Crystal  Symmetry  System  Theory  Remark  Result
anti-K2NiF4-type Ca₄Bi₂O  -  +4.5% equibiaxial strain in (100)  PET-OMat-S (machine-learned potential)  -  volume per atom 29 Å3/atom
TiSe₅  No. 63  +2.4% equibiaxial strain in (010)  r²SCAN+D3(BJ)  doubtful  Im(ñ) at 589 nm 2.429
LiVPb₂O₆  No. 146  -  DFT-HSE06  -  theoretical direct band gap 1.280 eV
AlB2-type BaGa₂  No. 191  -  MACE-MPA-0 (machine-learned potential)  -  B_0 31 GPa
FeIr₃  No. 221  cell parameters taken from UIr₃  DFT (LDA)  -  net magnetization 0.9 μB per atom
Co₂Fe₂Ni₃  No. 8  -  EAM (force field)  -  minimum optical phonon frequency ω_min at the Γ point (imaginary modes negative) 131.7 1/cm
ordered Sc₀.₄In₀.₄Ga₀.₂N  No. 160  pressurized to 20 GPa  PET-OMat-S (machine-learned potential)  -  volume per atom 11 Å3/atom
BaSr₂Ti₃O₉  No. 164  +0.8% uniaxial deformation along [112̄0]  DFT-PBEsol  -  theoretical direct band gap 2.001 eV
LiSmPd2P2  P-3m1  +2.4% uniaxial strain along [1-100]  DFT-PBEsol  -  mean strain normal to the load axis -0.851 %
Hf₄O₄TeS₃  No. 38  -  SevenNet-0+D3(BJ) (machine-learned potential)  -  volume per atom 16 Å3/atom
TiHf₂TaSi₄  No. 47  -  DFT-PBEsol  -  minimum optical phonon frequency ω_min at the Γ point (imaginary modes negative) 48.46 1/cm
Pb4ZnS4Se  R3m  -  MACE-MPA-0 (machine-learned potential)  -  formation enthalpy -0.5 eV atom⁻¹
Ag9Cu  C2/m  +1% uniaxial strain along [001]  DFT-r2SCAN  -  maximum first-shell Ag–neighbour separation r_max 3.060 Å; mean strain normal to the load axis -0.376 %
Ti₃Pd₂PtIn₃  No. 189  uniaxial [0001] strain of +3.6%, laterally clamped  DFT-r2SCAN  -  density of states N(E) averaged over approximately E_F ± 0.2 eV 0.447 states/eV per atom; spin polarization near the Fermi level 22.69 %; largest atomic spin magnetic moment 0.569 μB; applied uniaxial stress (σ > 0 for tension) 5.034 GPa
BaZrO₃ (barium zirconate)  No. 140  strained +4.5% in shear between [100] and [001]  DFT-PBEsol  -  strong-absorption edge at α = 10 × 10⁴ cm⁻¹ 4.016 eV; reflectance (589 nm) 16.12 %; real part of the complex refractive index at 589 nm 2.342; Im(ñ) at 589 nm 0.000; real part of the complex refractive index at 193 nm 2.217; Im(ñ) at 193 nm 1.611
CrAs₂ (chromium diarsenide)  No. 34  pressurized to 10 GPa  MN12-SX  -  net magnetization 0.0 μB per atom